LAK on r2SCAN geometries run on a-InGaZnO₄ (cooling rate 270 K/ps), O atom (bonded to 2 In and 2 Zn; 3.88 Å from the defect) at an O vacancy holding one H (charge +1; as H on metal; the missing O was bonded to 2 In and 2 Ga; nearest metals Ga at 1.9 Å, In at 2.2 Å, Ga at 2.6 Å, In at 2.8 Å and In at 3.5 Å) (remark: such values missed their lab check; a learned potential made the glass) finished: quadrupole coupling C_Q of ¹⁷O = -2.25 MHz
r²SCAN run on a-In–Ga–Zn–O with cation ratio In:Ga:Zn = 1:1:2, O atom (neighbours Ga at 1.82 Å (which has 4 O), In at 2.09 Å (5 O), In at 2.13 Å (5 O); 2.74 Å from the defect) at an O vacancy (charge +2; the missing O was bonded to 1 In and 2 Ga; nearest metals In at 2.2 Å, Ga at 3.0 Å, Ga at 3.0 Å, Zn at 3.1 Å and Ga at 3.4 Å) (remark: such values missed their lab check; a learned potential made the glass) finished: quadrupole coupling C_Q of ¹⁷O = 5.07 MHz, field-gradient asymmetry η = 0.49